Calculations on a VWO₄(100) slab (P-42₁m, #113) (9.4 Å film) with HSE06 hybrid DFT (remark: doubtful) yield a calculated Eg^dir of 0.809 eV.
Calculations on a Sn₂LaLi(001) slab (Cmcm, #63) (11.3 Å film) with HSE03 (remark: doubtful: it includes the strain energy of another functional's geometry) yield a specific surface energy of 0.69 J m⁻².
With v2-sregTM, we obtain for ThCr2Si2-type HoFe2Si2 (I4/mmm) a near-Fermi-level density of states (DOS, window half-width ≈ 0.2 eV) of 1.175 states/eV per atom, a near-EF spin polarization of -66.07 % and a maximum local spin moment of 3.903 μB.
Calculations on a neutral platinum monovacancy (V_Pt) (4-fold site) in PdPt₃Y₂Ge₄ (P-4m2, #115) (30-atom cell, from the pure elements) with DFT (PBEsol) yield a defect formation enthalpy ΔHf of 1.79 eV.
Calculations on a neutral magnesium monovacancy (V_Mg) (site 1 of 3) in Zn₄Mg₃S₇ (Cm, #8) (42-atom cell) with DFT-LDA (remark: doubtful: the moment doesn't fit the electron count, so bands are partly filled on this k-mesh) yield a net μ_spin per cell of 1.825 μB and a maximum local spin moment of 0.379 μB.
Calculations on IrCuAl2 (Cmme) with DFT (PBEsol) yield a near-Fermi-level density of states (DOS, window half-width ≈ 0.4 eV) of 0.089 states/eV per atom.
Calculations on the (100) surface of Y2Pt2In (P4/mbm) (7.7 Å film) with DFT (PBEsol) yield a specific surface energy of 1.55 J m⁻².
Calculations on Sc₂YN₃ (P-3m1, #164) with DFT (PBEsol) yield a near-Fermi-level density of states (DOS, window half-width ≈ 0.4 eV) of 0.044 states/eV per atom.
With rev-vdW-DF2, we obtain for a (001) surface slab of Pb₈Te (about 10 Å thick) a work function of 4.03 eV.
With r2SCAN meta-GGA, we obtain for an Au₃LaSr(001) slab (Cmcm, #63) (6.9 Å film) a calculated energy gap of 0.00 eV.
Calculations on Au₄Pt (I4/m, #87) with EAM (force field) yield a mean atomic volume of 17.4 Å^3/atom.
With HSE06 hybrid DFT, we obtain for SnZn₅Ca₆ (Immm, #71) a mean atomic volume of 26.0 Å^3/atom.